DFT results

LaYO<sub>3</sub> in P3m1, (11-20) surface plane, 3.8 Å film; HSE06@PBE; EA 1.24 eV
CdZnSSe in P3m1, (11-20) surface plane, 4.0 Å film; PBE0@PBE; EA 2.95 eV
In<sub>2</sub>SeS in R3m, atomically thin sheet, 1 layer; PBE+D3 (remark: doubtful); EA 4.68 eV
Ga<sub>4</sub>AlP<sub>2</sub>As<sub>3</sub> in R3m, (11-20) surface plane, 7.9 Å film; optB88-vdW; EA 4.23 eV
rhombohedral Sb2Se3 in R-3m, sheet, 2 layers; HSE06+D3(BJ) (remark: doubtful: the step to a band edge, which was taken from another method's bands, may not hold here); EA 4.85 eV [measured: Sb2Se3 (Pnma): electron affinity = 4.15 eV]
ZnLa<sub>2</sub>P<sub>2</sub>Te in P-6m2, (11-20) surface plane, 4.6 Å film; RPBE; EA 3.30 eV
SnPtSe4, sheet; DFT (LDA); EA 4.93 eV
moganite (SiO<sub>2</sub>) in C2/c, (001) surface plane, 3.4 Å film; DFT-PBEsol; EA 3.68 eV [measured: SiO2 (phase not stated): electron affinity = 0.9 eV]